At the ωB97M-V/SMD//B3LYP-D4 with no outer waters level, aqueous [RhCl2(H2O)4]⁺ (octahedral, singlet) shows a WBO(Rh–Cl) of 0.60, a lowest Rh–H2O bond order (Wiberg) of 0.26 and a highest Wiberg bond index (WBI) between Rh and a coordinated water molecule of 0.35.